Calculated properties

Measurements on the (110) surface of GaAs (F-43m) find an electron affinity of 4.07 eV (single crystal, (110) face, photoelectric threshold minus gap). With hybrid DFT (HSE06), we obtain for the (110) surface of zinc-blende GaAs (F-43m) (4.0 Å film) a conduction band minimum below the vacuum level of 3.38 eV.
With PET-OMAD-S (machine-learned potential), we obtain for AlGaAs2 (P4/mmm) a compression modulus of 78 GPa.